First-principles data

Compound  Case  Functional  Remark  Result
otherwise bare Si0.5Ge0.5(001)-2×1 surface, biaxially strained by −2.0% to match the in-plane lattice of Si  reaction SnH2* → SnH* + H* (decomposition of an adsorbed fragment; the group's H moves to a surface Si atom that is two bonds from its site) bridging the two atoms of one dimer (Si and Si), 2.36 nm² slab cell  r²SCAN+rVV10  one random arrangement of the alloy  transition-state interatomic distance of the H–Si bond made in the reaction 1.98 Å; transition-state interatomic distance of the Sn–H bond broken in the reaction 1.87 Å; lower bound on ν_imag at the transition state 166 cm^-1
monoclinic gallium oxide  Au_Ga, Ga site, CN = 6 (O), d_avg = 2.00 Å, M = 0 μB (q = +2), 1 μB (q = +1)  HSE06 hybrid DFT  the host also self-traps holes; such barriers missed their lab check, and real ones can be far lower  classical hole capture barrier at charge +1 from the configuration coordinate diagram 0.00 eV; Marcus barrier height for hole trapping at the defect with charge +1 0.00 eV
HF2⁻ attack, with NH4⁺, on the Si-Si bond of SiF-Si in water, at a corner site of a ten-atom Si cluster capped with H that models a Si(111) surface  3 additional explicit water molecules, 1 M preassociated etchant, associative pathway  ωB97M-V/C-PCM//B3LYP-D4  this method missed its lab check; the change with temperature is unreliable  log10 of the pseudo-first-order Eyring rate constant per bond in s⁻¹ at 80 °C and 1 mol/L preassociated etchant -2.6
bare Ge(100) in the p(2×2) buckled-dimer reconstruction  C atom (in CH3; bonded to 3 H, and to Ge of the surface; one of 2 alike) of the adsorbed product of the step AlMe2* → AlMe* + Me* (earlier: AlMe3 monomer dissociates at its bond to Me), adsorbed at an areal density of 0.78/nm²  PBEsol ΔSCF on r²SCAN+rVV10 geometries  not checked against measurements; the product may have lower forms  ΔBE(C 1s) vs. C bonded to 3 H and Al in AlMe3(g) -0.94 eV
hydroxylated hexagonal La2O3(0001), with 10.0 OH per nm²  Si atom (in C3H9Si; bonded to 3 C, and to O of the surface) of reacted SiMe3Cl (split into C3H9Si (on O) and Cl (on La)), coverage 0.83 per nm²  HSE06 ΔSCF on r²SCAN+rVV10 geometries  its lab check passed, but had no case like this; one of several forms of this termination; the surface is metastable, as it has a lower form; other products may be lower; a little less sure, as it converged slowly  E_B(Si 2p3/2) (adsorbate-free surface E_vac = 0, calibrated to one experimental line) 104.30 eV
amorphous 1:4:1 indium-gallium-zinc oxide  O atom (bonded to 3 Ga at 1.86 to 2.07 Å), pristine structure from quench run 4  r²SCAN with semicore states  such values missed their lab check; a learned potential made the glass  NQCC C_Q for ¹⁷O 5.70 MHz
amorphous indium-zinc oxide (5:1 In:Zn)  O atom (bonded to 2 In and 1 Zn; 3.21 Å from the defect) at an O vacancy (charge +2; the missing O was bonded to 3 In; nearest metals In at 2.3 Å, In at 2.5 Å, In at 3.0 Å, In at 3.6 Å and In at 3.7 Å)  r2SCAN meta-GGA  such values missed their lab check; a learned potential made the glass; includes a lasting rearrangement of the glass  NQCC C_Q for ¹⁷O 3.76 MHz; quadrupolar asymmetry 0.50
baddeleyite (zirconia)  (Ta_Zr–Al_Zr) defect complex, lowest-energy structure taken separately for each charge  DD-r²SCAN  the supercell may bias an open shell's anisotropy; not checked against measurements  lowest principal value of the defect elastic dipole, q = -1, Fermi energy at the valence-band maximum (expansion positive) -23.6 eV; second-largest principal value of the elastic dipole tensor P_ij at q = -1 with the Fermi level at the valence band edge (positive sign for expansion) -5.2 eV; maximum principal elastic dipole, charge -1, E_F − E_VBM = 0 (positive for expansion) -3.7 eV
interstitial O in amorphous In2O3  -  DD-PBE0  a learned potential made the glass; not checked against measurements; it may sooner change its charge at most sites; a lower hop is often missed  standard deviation over sites of the lowest single-hop barrier (charge -2, the spare oxide ion moves on) 0.44 eV; standard deviation over sites of the lowest single-hop barrier (charge 0, the O-O bond passes to another pair of O) 0.18 eV
hydroxylated α-Al2O3(0001), with 15.3 bridging OH per nm²  O atom (in CH3AlClO3; bonded to H and O; accepting an H bond from O, donating an H bond to Cl) of the adsorbed product of the step O-AlMeCl* + O3 → O-AlCl(CH2-OOOH)* (earlier: AlMe2Cl monomer binds at O-H and loses Me as CH4), coverage 0.73 per nm²  r²SCAN ΔSCF on r²SCAN+rVV10 geometries  its lab check passed, but had no case like this; the product may have lower forms; less sure, as electrons probably drifted into a level that the hole pulls down  E_B(O 1s) (adsorbate-free surface E_vac = 0, calibrated to one experimental line) 537.18 eV; XPS chemical shift of O 1s from the substrate component 2.94 eV; core-hole screening contribution to the O 1s BE shift relative to the substrate signal 0.14 eV
the reaction SiH2Cl2* → SiHCl2* + H* on Si-terminated tetragonal WSi2(112) precovered with 8.0 Cl per nm²  1.24 nm² cell  RPBE//rev-vdW-DF2  the surface itself rearranges; the layer rearranges into a lower form than its reference; the layer has a lower arrangement that the search missed; counts from the reactant's rearranged layer; the top may be too high, as its layer is in a higher form than the reactant's; may include a further rebuilding of the surface; the reactant is unbound in this method, so this means little  transition-state energy relative to the adsorbed reactant 3.03 eV
bare anatase TiO2(101)  C atom (bonded to 3 H and C) of intact adsorbed EtOH, coverage 0.86 per nm²  HSE06 ΔSCF on r²SCAN+rVV10 geometries  not checked against measurements  carbon 1s core-level binding-energy shift relative to C bonded to 3 H and C in ethanol vapour -0.28 eV